crystal; case; theory; remark; result
O_i point defect near the interface of a-Al2O3 on a-SiO2; 2.0 Å into the amorphous Al2O3 from interface 1, bonded to 3 Al at charge +2, bonded to 4 Al at charge -2; HISS; "one site in one model; includes a wider rearrangement of the stack; the defect moves or rebonds away from this site; not converged with the cell's size; an unsure charge correction; the same calculation in HSE06 missed its lab check"; trap energy ET − EV for the +1/-2 transition, with respect to the a-Al2O3 valence band 1.88 eV
O_i point defect near the interface of a-HfO2 on a-Al2O3; 0.1 Å into the amorphous Al2O3 from interface 2, bonded to 1 Al + 2 Hf + 1 O at charge 0, bonded to 1 Al + 2 Hf at charge -2; HSE06; "one site in one model; a metastable level; not converged with the cell's size; this method missed its lab check"; "trap energy ET − EV for the -1/-2 transition, with respect to the a-Al2O3 valence band 1.17 eV; thermodynamic transition level (-1/-2), energy below the conduction band minimum of amorphous Al2O3 4.26 eV"